Computed values

## Al2CO in P-4m2, +3% equibiaxial strain in (001)
r2SCAN results
cell parameter a: 3.371 Å
c-axis lattice parameter: 3.955 Å
D_calc: 3.030 g/cm3
mean NN distance: 1.946 Å
shortest C–neighbor distance in the first coordination shell: 1.939 Å
maximum first-shell bond length around carbon: 1.939 Å
experiment: unstrained Al2CO (wurtzite type, P63mc): density = 3.09 g/cm³ (X-ray density, x-ray diffraction)